Computed values

Within PBEsol on r²SCAN geometries, Ir substituting for Al in PtAl2 (Fm-3m) (remark: not checked against measurements) is found to have a solution energy (against bulk Ir and bulk Al) of 1.79 eV.
La substituting for Si in TiSi (Pnma) was studied in PBEsol on r²SCAN geometries (remark: not checked against measurements), where its solution energy (against bulk La and bulk Si) equals 4.94 eV.
Within PBEsol on r²SCAN geometries, interstitial W in amorphous Cu50Zr50 (relaxed from the largest voids, mean over sites) (remark: not checked against measurements; a learned potential made the glass) is found to have a solution energy (against bulk W) of 1.19 eV.
Sn substituting for Ta in Ta2AlC (P6_3/mmc) was studied in r2SCAN (remark: not checked against measurements), where its solution energy (against bulk Sn and bulk Ta) equals 4.03 eV.